monoclinic lithium ammonium monofluorophosphate (P2₁/c) by HSE06 → computed Eg (direct) 7.40 eV, computed fundamental gap including spin–orbit effects 7.40 eV
tetragonal Rb₂Pa₂O₅F₂ (I4/mmm) by r²SCAN → computed Eg (direct) 3.30 eV, computed fundamental gap including spin–orbit effects 2.51 eV
monoclinic cobalt scandium chloride CoScCl₆ (C2) by HSE06 → computed Eg (direct) 3.60 eV, computed fundamental gap including spin–orbit effects 3.41 eV
triclinic CaFe(NO)(CN)₅·4H₂O (P-1) by HSE06 → computed Eg (direct) 4.12 eV, computed fundamental gap including spin–orbit effects 4.12 eV